Computed values

DFT-r2SCAN run on beta-silicon nitride, platinum atom occupying a silicon lattice site, total magnetization (μB): 1 for q = -1, 0 for q = -2 (remark: the spin is unsure; such values missed their lab check) finished: energy released on relaxing charge state -1 from the equilibrium geometry of charge state -2 to its own = 0.96 eV, SHR in charge state -1, from the geometry of charge state -2 = 34, effective phonon frequency ħΩ for charge state -1 in the -1/-2 configuration coordinate diagram = 23 meV, energy released on relaxing charge state -2 from the equilibrium geometry of charge state -1 to its own = 0.81 eV, SHR in charge state -2, from the geometry of charge state -1 = 30, effective phonon frequency ħΩ for charge state -2 in the -1/-2 configuration coordinate diagram = 21 meV
RPBE on rescaled r2SCAN geometries run on Ru (ruthenium) (space group P63/mmc), substrate-free layer, 3.05 nm thick, parallel to the (10-10) plane, 26 atomic layers thick, outermost Ru layer on each side 0.78 Å from the subsurface layer before relaxation (remark: functionals differ widely on its moments) finished: DOS at EF = 0.946 states/(eV atom)